- Cd4BeS5 [I-4]: r²SCAN density 4.526 g/cm³, average nearest-neighbor distance ⟨dNN⟩ 2.335 Å, lattice parameter along the a axis 8.930 Å, c-axis length 5.696 Å, avg. NN distance (S) 2.216 Å
- Sn5Cd3Zn3GeAs12 [P1]: r²SCAN density 5.522 g/cm³, average nearest-neighbor distance ⟨dNN⟩ 2.526 Å, lattice parameter along the a axis 7.261 Å, lattice constant b 7.262 Å, c-axis length 13.34 Å, average bond length from Ge to its 4 closest atoms 2.473 Å